First-principles data

r²SCAN on r²SCAN+rVV10 geometries run on amine-functionalized monoclinic HfO2(001) bearing 3.8 bridging NH2 and 3.8 bridging OH groups per square nanometer, F atom (bonded to Mo, and to Hf of the surface; one of 2 alike) of intact adsorbed MoF6, coverage 0.95 per nm² (remark: the surface is metastable, as it has a lower form; at best metastable, as a reacted form is lower) finished: Bader charge of F (ground state) = -0.71 e, Bader charge of F (with the core hole, counting its charge) = -0.02 e, adsorbate's gain of Bader electrons with the core hole (which overstates the charge transfer) = 0.22, range of the initial-state F 1s shifts over the like atoms (highest less lowest) = 0.31 eV